| crystal | symmetry | method | remark | mixing enthalpy with respect to Cmcm AgSbSe₃ and Cmcm AgSbS₃ [meV/atom] |
|---|---|---|---|---|
| Ag2Sb2Se3S3 | Cm | mBEEF | doubtful: the cell and its end members may not have kept one structure | 8.787 |